Calculated properties

Calculations on FeNi (P-6m2) with r2SCAN + spin-orbit coupling yield an orbital moments (spins along c, Fe) of 0.057 μB and an orbital moments (spins along a, Fe) of 0.052 μB.
Calculations on Zr–W–Cu–Si glass (65 at.% Zr, 14 at.% W, 12 at.% Cu and 9 at.% Si) with DFT-r2SCAN (remark: a learned potential made the glass) yield a Young's modulus of 79.381 GPa.
Calculations on hexagonal GaCd$_{2}$Pt (P6$_{3}$/mmc, No. 194) with DFT-r2SCAN yield a field gradient Vzz (Pt) of -3.25 ×10²¹ V/m² and a field gradient's asymmetry (Pt) of 0.00.
Calculations on rhombohedral Sn$_{4}$Au$_{2}$Pd (R$\bar{3}$m, No. 166) with DFT-r2SCAN yield a quadrupole coupling size (Au) of 102 MHz and a highest NQR line (Au) of 51.1 MHz.
With DFT-HSE06, we obtain for antiperovskite AlDy$_{3}$C a undoped Seebeck coefficient (300 K) of -32 μV/K, a undoped Seebeck coefficient (600 K) of -28 μV/K and a undoped Seebeck coefficient (900 K) of -21 μV/K.
With r2SCAN + spin-orbit coupling, we obtain for valence-band holes in orthorhombic Sr$_{2}$BN$_{2}$Cl (Pnma, No. 62) a highest power factor over relaxation time (600 K) of 17 ×10¹⁰ W/(m K² s) and a highest power factor over relaxation time (900 K) of 18 ×10¹⁰ W/(m K² s).
With DFT-HSE06, we obtain for monoclinic Ce$_{4}$TlS$_{8}$ (C2/m, No. 12) a calculated band gap of 1.17 eV.
With r2SCAN with HSE06 band edges, we obtain for La_Ba in Ba(NO₃)Cl (Pnma) a transition level above valence band (+1/0) of 3.88 eV and a transition level below conduction band (+1/0) of 1.02 eV.
Calculations on tetragonal Pd$_{2}$IrPa (P4/mmm, No. 123) with DFT-r2SCAN yield a field gradient Vzz (Ir) of -21.1 ×10²¹ V/m², a field gradient's asymmetry (Ir) of 0.00, a quadrupole coupling size (Ir) of 416 MHz and a highest NQR line (Ir) of 208 MHz.
Calculations on tetragonal InAg$_{2}$F$_{6}$ (P4$_{2}$/mnm, No. 136) with DFT-r2SCAN yield a spin wave stiffness of 439 meV Å² and an exchange stiffness of 1.3 pJ/m.
With DFT-r2SCAN, we obtain for the 193Ir Mössbauer spectrum of trigonal IrScAcO$_{6}$ (P312, No. 149) a quadrupole splitting (Ir) of -0.07 mm/s, a field gradient Vzz (Ir) of -0.42 ×10²¹ V/m² and a field gradient's asymmetry (Ir) of 0.86.
With r2SCAN + spin-orbit coupling, we obtain for BiTiRuO6 (P312) an orbital moments (spins along [0.36 0 1], Ru) of -0.019 μB, an orbital moments (spins along [0.36 0 1], O) of 0.004 μB, an orbital moments (spins along [1 0 −0.39], Ru) of -0.016 μB and an orbital moments (spins along [1 0 −0.39], O) of 0.003 μB.
Calculations on orthorhombic Ti$_{7}$As$_{2}$S$_{2}$ (Imm2, No. 44) with DFT-r2SCAN yield a universal anisotropy index of 0.34.
With DFT-r2SCAN, we obtain for SrPtSbO6 (P312) a shear modulus of 36.5 GPa, a Young's modulus of 98.0 GPa and a universal anisotropy index of 1.9.
Calculations on orthorhombic SrGe$_{2}$ with DFT-r2SCAN yield an electron polaron mass of 0.42 m_e.
With r2SCAN + spin-orbit coupling, we obtain for rhombohedral Fe$_{7}$Mn$_{2}$Y$_{3}$ (R$\bar{3}$m, No. 166) an orbital moments (spins along c, Mn) of 0.002 μB and an orbital moments (spins along a, Mn) of 0.000 μB.
With HSE06 + spin-orbit coupling, we obtain for n-type carriers in monoclinic Re$_{2}$SbO$_{6}$ (C2/c, No. 15) a highest power factor over relaxation time (600 K) of 0.44 ×10¹⁰ W/(m K² s).
Calculations on Fe2Co8Ni (C2/m) with r2SCAN + spin-orbit coupling yield an orbital moments (spins along [0.12 0 1], Fe) of 0.058 μB, an orbital moments (spins along [0.12 0 1], Ni) of 0.044 μB and an orbital moments (spins along b, Fe) of 0.058 μB.
With DFT-HSE06, we obtain for CuCl (110) on a Si (110) substrate, coincidence cell 2 (remark: this method missed its lab check) a valence offset (film less substrate) of 0.42 eV.
Calculations on hexagonal ZnRhBa$_{2}$ (P6$_{3}$/mmc, No. 194) with r2SCAN+rVV10 yield a net magnetic moment of 0.00 μB/atom.
With r2SCAN+U, we obtain for orthorhombic Ta$_{4}$FeCoO$_{12}$ (Cmmm, No. 65) a rms displacement at 298 K (Ta, a) of 0.076 Å, a rms displacement at 298 K (Ta, b) of 0.074 Å, a rms displacement at 298 K (Ta, c) of 0.065 Å, a rms displacement at 298 K (O, a) of 0.079 Å, a rms displacement at 298 K (O, b) of 0.078 Å and a rms displacement at 298 K (O, c) of 0.071 Å.
Calculations on n-type carriers in antiperovskite AlSm₃C with DFT-HSE06 yield a Seebeck coefficient at 900 K (doping 1e+18 per cm³) of 25 μV/K, a Seebeck coefficient at 900 K (doping 1e+19 per cm³) of 24 μV/K, a Seebeck coefficient at 900 K (doping 1e+20 per cm³) of 10 μV/K and a Seebeck coefficient at 900 K (doping 1e+21 per cm³) of -74 μV/K.
Calculations on Fe–Ta–B glass (55 at.% Fe, 15 at.% Ta and 30 at.% B) with DFT-r2SCAN (remark: a learned potential made the glass; the density missed its lab check) yield a mean coordination by solid-angle shells of 11.960 and a mean bond length by solid-angle shells of 2.479 Å.
With DFT-r2SCAN, we obtain for tetragonal Ir$_{2}$Ti$_{2}$Sr (I4/mmm, No. 139) a field gradient Vzz (Ir) of -34.5 ×10²¹ V/m², a field gradient's asymmetry (Ir) of 0.00, a quadrupole coupling size (Ir) of 681 MHz and a highest NQR line (Ir) of 341 MHz.
Calculations on valence-band holes in rhombohedral Bi$_{2}$Ge$_{3}$Te$_{6}$ (R3m, No. 160) with r2SCAN + spin-orbit coupling (remark: The undoped crystal's own electrons and holes change the coefficient by 10 μV/K or more up to 10²⁰ per cm³ at 300 K, up to 10²⁰ at 600 K and up to 10²⁰ at 900 K, and the second set's often at heavier doping and lower temperature too. Those values, of which some even have their sign reversed, hang on the overlap, and on giving electrons and holes the same relaxation time. r2SCAN can close a real gap. HSE06 gives these bands no gap) yield a Seebeck coefficient at 300 K (doping 1e+18 per cm³) of -8 μV/K, a Seebeck coefficient at 300 K (doping 1e+19 per cm³) of 0 μV/K and a Seebeck coefficient at 300 K (doping 1e+21 per cm³) of 9 μV/K.
Calculations on tetragonal AuIr$_{2}$Y$_{5}$ (I4/mcm, No. 140) with DFT-r2SCAN yield a field gradient Vzz (Ir) of -17.9 ×10²¹ V/m², a field gradient's asymmetry (Ir) of 0.33, a quadrupole coupling size (Ir) of 354 MHz, a highest NQR line (Ir) of 180 MHz, a field gradient Vzz (Au) of -0.84 ×10²¹ V/m² and a field gradient's asymmetry (Au) of 0.00.
With DFT-r2SCAN, we obtain for the 189Os Mössbauer spectrum of triclinic OsSrF$_{6}$ (P$\bar{1}$, No. 2) a quadrupole coupling (Os) of 25.14 mm/s, a field gradient Vzz (Os) of 35.3 ×10²¹ V/m² and a field gradient's asymmetry (Os) of 0.03.
Calculations on ZnCrP2O7 (P-1) with r2SCAN + spin-orbit coupling yield an orbital moments (spins along [−0.67 −0.08 1], Cr) of -0.033 μB and an orbital moments (spins along [−0.04 1 0.04], Cr) of -0.011 μB.
With DFT-r2SCAN, we obtain for half-Heusler RhTiSb a hole polaron mass of 0.99 m_e.
Calculations on Ba2PtSn6 (P-3m1) with DFT-r2SCAN yield a field gradient Vzz (Pt) of -16.4 ×10²¹ V/m² and a field gradient's asymmetry (Pt) of 0.00.
With DFT-HSE06, we obtain for monoclinic MoS$_{2}$Cl$_{3}$ (P2$_{1}$/c, No. 14) a calculated band gap of 2.23 eV.
Calculations on interstitial Co in amorphous ZrO (atomic ratio Zr:O = 33.3:66.7) (mean over sites) with DFT-HSE06 (remark: this method failed its lab check; a learned potential made the glass) yield a transition level above valence band (+4/+3) of 0.85 eV and a transition level below conduction band (+4/+3) of 4.36 eV.